* Pt_Zr defect 4.6 Å beneath the Si-terminated (021) surface of ZrSi2, axes c < a < b, Pt relaxes off the site: rev-vdW-DF2 h_Pt above the clean-surface top atomic plane -3.79 Å, off-site displacement of Pt 0.99 Å, distance between Pt and the closest Si atom 2.41 Å, net Bader charge of Pt -1.29 e, maximal displacement magnitude among host atoms 0.47 Å
* single Pt_Ti substitutional defect in the first atomic layer of C54-TiSi2(131) with mixed Si/Ti termination, axes a < b < c: rev-vdW-DF2 h_Pt above the clean-surface top atomic plane -0.43 Å, off-site displacement of Pt 0.40 Å, distance between Pt and the closest Si atom 2.48 Å, distance between Pt and the closest Ti atom 2.83 Å, net Bader charge of Pt -1.27 e, maximal displacement magnitude among host atoms 0.17 Å